Within DFT (PBEsol), anatase TiO2 with 1 Mg for Ti and 1 W for Ti in 16 formula units (lowest arrangement found, stress-free, space group Pmm2, the ideal anatase cell's axes a ≤ b) (remark: not checked against measurements; includes local shifts around the defects) is found to have an average a-axis polar displacement of titanium atoms of 0.000 Å, a mean polar off-centring of titanium along the b axis of 0.000 Å, a mean Ti polar displacement ⟨u$_c$⟩ of 0.008 Å and a P$_{ionic}$ from formal oxidation states of 1.9 μC/cm².

Within r2SCAN+rVV10, a perovskite cell of 8 SrTiO$_3$ units with co-substitution of 1 Sr by Ba and 1 Ti by Zr (one quasi-random cell, stress-free, space group R3, pseudocubic axes a ≤ b ≤ c) (remark: not checked against measurements; omits the quantum motion that keeps real SrTiO3 non-polar; includes local shifts around the defects) is found to have an average a-axis polar displacement of titanium atoms of 0.073 Å, a mean polar off-centring of titanium along the b axis of 0.073 Å and a mean Ti polar displacement ⟨u$_c$⟩ of 0.073 Å.

a perovskite cell of 8 BaTiO$_3$ units with co-substitution of 1 Ba by La and 1 Ti by Al (single quasirandom supercell, fully relaxed at zero pressure, R3m phase, pseudocubic lattice parameters a ≤ b ≤ c) was studied in DFT (PBEsol) (remark: not checked against measurements; includes local shifts around the defects), where its average a-axis polar displacement of titanium atoms equals 0.060 Å, its mean polar off-centring of titanium along the b axis equals 0.060 Å and its mean Ti polar displacement ⟨u$_c$⟩ equals 0.060 Å.

rutile-structured TiO$_2$ with Ti-site co-substitution of 1 Bi and 1 Ta per 16-f.u. supercell (most stable ordering identified (P1), optimized at zero stress, undistorted rutile axes labeled so that a ≤ b) was studied in DFT (PBEsol) (remark: not checked against measurements; the rutile cell can't hold a distortion that may lower it; functionals disagree on how polar it is; undoped rutile TiO2 comes out much too soft; includes local shifts around the defects), where its average a-axis polar displacement of titanium atoms equals 0.021 Å, its mean polar off-centring of titanium along the b axis equals 0.022 Å and its mean Ti polar displacement ⟨u$_c$⟩ equals 0.027 Å.

perovskite PbTiO3 with 2 Zr for Ti in 8 formula units (one quasi-random cell, stress-free, space group P4mm, pseudocubic axes a ≤ b ≤ c) was studied in DFT-LDA (remark: not checked against measurements; functionals give different forms of the perovskite cell; includes local shifts around the defects), where its average a-axis polar displacement of titanium atoms equals 0.000 Å, its mean polar off-centring of titanium along the b axis equals 0.000 Å and its mean Ti polar displacement ⟨u$_c$⟩ equals 0.340 Å.

a perovskite cell of 8 CaTiO$_3$ units with co-substitution of 1 Ca by Sr and 1 Ti by Hf (one SQS supercell relaxed to zero stress, P1 symmetry, pseudocubic a ≤ b ≤ c) was studied in DFT (PBEsol) (remark: not checked against measurements; the perovskite cell's tilts and polarity may come from its cation order; includes local shifts around the defects), where its average a-axis polar displacement of titanium atoms equals 0.001 Å, its mean polar off-centring of titanium along the b axis equals 0.056 Å and its mean Ti polar displacement ⟨u$_c$⟩ equals 0.056 Å.

Within r2SCAN+rVV10, (La, Na) co-doped Ruddlesden-Popper Sr$_5$Ti$_4$O$_{13}$ (2 La and 2 Na on Sr sites per 2 formula units) (lowest-energy configuration located, stress-free cell, space-group symmetry P1, ideal RP axes chosen with a ≤ b) (remark: not checked against measurements; its symmetry isn't settled; includes local shifts around the defects) is found to have an average a-axis polar displacement of titanium atoms of 0.001 Å, a mean polar off-centring of titanium along the b axis of 0.001 Å, a mean Ti polar displacement ⟨u$_c$⟩ of 0.003 Å and a P$_{ionic}$ from formal oxidation states of 0.4 μC/cm².

Bi/K co-doped perovskite BaTiO$_3$ (1 Bi_Ba + 1 K_Ba per 8 f.u.) (most favorable arrangement found, cell and ions relaxed, space group Cm (No. 8), referred to pseudo-cubic axes a ≤ b ≤ c) was studied in r2SCAN+rVV10 (remark: not checked against measurements; functionals give different space groups; includes local shifts around the defects), where its average a-axis polar displacement of titanium atoms equals 0.007 Å, its mean polar off-centring of titanium along the b axis equals 0.007 Å and its mean Ti polar displacement ⟨u$_c$⟩ equals 0.225 Å.

TiO$_2$:Zn (anatase, 1 Zn_Ti and 1 Zn_int in 16 formula units) (stress-free Pmm2 phase, lowest-energy configuration sampled, parent anatase axes ordered a ≤ b) was studied in DFT-LDA (remark: not checked against measurements; functionals give different space groups; includes local shifts around the defects), where its average a-axis polar displacement of titanium atoms equals 0.000 Å, its mean polar off-centring of titanium along the b axis equals 0.000 Å and its mean Ti polar displacement ⟨u$_c$⟩ equals 0.005 Å.

rutile-structured TiO$_2$ with Ti-site co-substitution of 1 Nd and 1 Ta per 16-f.u. supercell (space group Cm, lowest-energy configuration sampled, fully relaxed at zero pressure, a ≤ b in the parent rutile frame) was studied in DFT-LDA (remark: not checked against measurements; the rutile cell is partly reconstructed; the rutile cell can't hold a distortion that may lower it; undoped rutile TiO2 comes out much too soft; includes local shifts around the defects), where its average a-axis polar displacement of titanium atoms equals 0.007 Å, its mean polar off-centring of titanium along the b axis equals 0.007 Å and its mean Ti polar displacement ⟨u$_c$⟩ equals 0.037 Å.

a perovskite cell of 8 CaTiO$_3$ units with co-substitution of 1 Ti by Zn and 2 Ca by La (lowest-energy configuration found, zero stress, space group P1, pseudocubic axes with a ≤ b ≤ c) was studied in DFT-LDA (remark: not checked against measurements; the perovskite cell's tilts and polarity may come from its cation order; includes local shifts around the defects), where its average a-axis polar displacement of titanium atoms equals 0.000 Å, its mean polar off-centring of titanium along the b axis equals 0.002 Å and its mean Ti polar displacement ⟨u$_c$⟩ equals 0.029 Å.

Within r2SCAN+rVV10, perovskite BaTiO3 with 1 La for Ba and 1 Ga for Ti in 8 formula units (one quasi-random cell, stress-free, space group R3m, pseudocubic axes a ≤ b ≤ c) (remark: not checked against measurements; includes local shifts around the defects) is found to have an average a-axis polar displacement of titanium atoms of 0.073 Å, a mean polar off-centring of titanium along the b axis of 0.073 Å and a mean Ti polar displacement ⟨u$_c$⟩ of 0.073 Å.

Within r2SCAN+rVV10, a perovskite cell of 8 CaTiO$_3$ units with co-substitution of 1 Ca by Bi and 1 Ti by Sc (one SQS supercell relaxed to zero stress, P1 symmetry, pseudocubic a ≤ b ≤ c) (remark: not checked against measurements; the perovskite cell's tilts and polarity may come from its cation order; functionals disagree on how polar it is; includes local shifts around the defects) is found to have an average a-axis polar displacement of titanium atoms of 0.042 Å, a mean polar off-centring of titanium along the b axis of 0.018 Å and a mean Ti polar displacement ⟨u$_c$⟩ of 0.060 Å.